Simulation summary

Compound & Symmetry & System & Functional & Result & experiment \\
\hline
Bi$_2$ErIO$_4$ & P4/mmm & - & the study of doping limits (r2SCAN, against HSE06's band edges) & n-type doping limit below the conduction-band bottom -0.33 eV; p-type doping limit above the valence-band top 0.31 eV & - \\
Hf$_3$O$_8$Ti & P$\bar{1}$ & - & r2SCAN, of the electrons alone, at long wavelengths & birefringence 0.107; refractive index 2.245 & - \\
(213) Ga$_3$GeK surface & I4mm & - & r2SCAN+rVV10 & surface energy 0.77 J/m2 & - \\
Mo$_{12}$NbO$_{48}$Sc$_7$ & P1 & - & HSE & calculated band gap 0.64 eV & - \\
(100) Ba$_2$Ir$_3$O$_8$ surface & C2/m & - & r²SCAN & ionization energy 1.64 eV & - \\
PtCd & P4/mmm & (001) surface & r²SCAN & surface energy 1.49 J/m2 & - \\
PdSi$_{24}$Ta$_{11}$ & C2 & - & r²SCAN & bulk modulus 191 GPa & - \\
Nb$_3$Se$_8$W & P6$_3$/mmc & - & r2SCAN+rVV10 & volume 21.6 Å³/atom & - \\
AlB$_6$V$_2$ & P6/mmm & - & r²SCAN & shear modulus 192 GPa; Young's modulus 458 GPa & - \\
AsBe$_2$P$_3$Si$_2$ & C2 & gap: HSE06, wavelength: 589, thickness: 500 & r²SCAN & calculated Kane energy of the transition across the least direct gap 0.03 eV & - \\
L12 Co$_3$Ta & - & nonmagnetic calculation & r²SCAN & density 12.73 g/cm³; cohesive energy 5.59 eV/atom; states at Fermi level 0.624 per eV per atom & Co3Ta (α, Cu3Au type, Pm-3m): density = 12.25 g/cm³ (X-ray density, metastable phase, X-ray diffraction) \\
Co$_8$Pt & I4/mmm & - & r²SCAN & volume 11.4 Å³/atom & - \\